Task: estimate the LAK on r2SCAN geometries result for an O atom (bonded to 1 In and 2 Ga; 3.25 Å from the defect) at an O vacancy holding one H (charge -1; as H on metal; the missing O was bonded to 2 In and 1 Ga; nearest metals In at 1.6 Å, In at 2.0 Å, In at 2.9 Å, In at 3.5 Å and Ga at 3.5 Å) in amorphous InGaZnO4 of low density (5.24 g/cm³) (remark: such values missed their lab check; a learned potential made the glass; metals trap two of the electrons, and in HSE06 such forms are almost never as stable as charge +1).
Answer: ¹⁷O QCC (C_Q) 4.94 MHz

Q: What does r²SCAN give for an O atom (bonded to 1 In and 2 Zn; 3.25 Å from the defect) at an O vacancy holding one H (charge +1; as H on metal; the missing O was bonded to 2 In and 2 Zn; nearest metals Zn at 1.8 Å, In at 2.2 Å, In at 2.4 Å, Zn at 2.6 Å and Zn at 3.0 Å) in amorphous In-Zn oxide (In:Zn = 1:3) (remark: such values missed their lab check; a learned potential made the glass)?
A: The ¹⁷O QCC (C_Q) is 3.40 MHz and the electric field gradient asymmetry parameter is 0.42.